Calculated properties

Calculations on RhTa5 (C2/m, #12) with r²SCAN+rVV10 yield a shear modulus of 90 GPa and a Young's modulus of 238 GPa. Calculations on Sc3TeSe3 (I4132) with r2SCAN meta-GGA yield a shear modulus of 35 GPa and a Young's modulus of 88 GPa. With r²SCAN+rVV10, we obtain for SrLa4Te5 (I4/mmm) a shear modulus of 25 GPa and a Young's modulus of 65 GPa. Calculations on AlB2-type Al2Th with r2SCAN meta-GGA yield a shear modulus of 64 GPa and a Young's modulus of 156 GPa. With r²SCAN+rVV10, we obtain for SnZrO4 (Cmmm, #65) a shear modulus of 98 GPa and a Young's modulus of 254 GPa. Calculations on Pd2Ge (Pnma, #62) with r2SCAN meta-GGA yield a shear modulus of 40 GPa and a Young's modulus of 111 GPa. With r2SCAN meta-GGA, we obtain for Zr3Ni4As4 (Pm) a shear modulus of 67 GPa and a Young's modulus of 175 GPa. With r²SCAN+U, we obtain for Ni9O10 (P-1) a shear modulus of 98 GPa and a Young's modulus of 250 GPa. Calculations on Nb2Sb4O11 (P-1, #2) with r2SCAN meta-GGA yield a shear modulus of 34 GPa and a Young's modulus of 82 GPa. Calculations on Fe3InSi2 (P6/mmm) with r2SCAN meta-GGA yield a shear modulus of 84 GPa and a Young's modulus of 210 GPa. Calculations on Sc4ZnN3 (P63/mmc, #194) with r2SCAN meta-GGA yield a shear modulus of 75 GPa and a Young's modulus of 191 GPa. With DFT (PBEsol), we obtain for Er3InN (Pm-3m) a shear modulus of 75 GPa and a Young's modulus of 180 GPa. Calculations on CoFe3P4O16 (Pm, #6) with r²SCAN+U yield a shear modulus of 53 GPa and a Young's modulus of 124 GPa. With r2SCAN meta-GGA, we obtain for GaZnHf (P-6m2, #187) a shear modulus of 86 GPa and a Young's modulus of 211 GPa. Calculations on Nb3P (P42/n) with r2SCAN meta-GGA yield a shear modulus of 77 GPa and a Young's modulus of 206 GPa. Calculations on Ba3BO3P (P63/mmc, #194) with r²SCAN+rVV10 yield a shear modulus of 31 GPa and a Young's modulus of 77 GPa. With r2SCAN meta-GGA, we obtain for VTiC2 (C2/m, #12) a shear modulus of 212 GPa and a Young's modulus of 513 GPa. Calculations on In2Sc2S (R-3m, #166) with r2SCAN meta-GGA yield a shear modulus of 27 GPa and a Young's modulus of 71 GPa. Calculations on AlY5Te4 (I4/m, #87) with r²SCAN+rVV10 yield a shear modulus of 36 GPa and a Young's modulus of 91 GPa. Calculations on Ga2Au5Ag4 (Pbam, #55) with r2SCAN meta-GGA yield a shear modulus of 25 GPa and a Young's modulus of 70 GPa. With r2SCAN meta-GGA, we obtain for Au3Pd5 (Cmmm, #65) a shear modulus of 42 GPa and a Young's modulus of 117 GPa. Calculations on GaCsS2-mC16 with r²SCAN+rVV10 yield a shear modulus of 9 GPa and a Young's modulus of 23 GPa. Calculations on NbO (Pm-3m) with r2SCAN meta-GGA yield a shear modulus of 158 GPa and a Young's modulus of 394 GPa. With r²SCAN+rVV10, we obtain for ThCu2K2S4 (C2/m, #12) a shear modulus of 23 GPa and a Young's modulus of 59 GPa.